First-principles data

- zinc-blende BP, point defect P_B: r2SCAN with HSE06 band edges (remark: further charges may be stable) emission width at 300 K (hole capture at charge +1) 0.27 eV
- BaSr3F8 [Pm-3m, no. 221], point defect V_F: r2SCAN with HSE06 band edges emission width at 300 K (hole capture at charge 0) 0.70 eV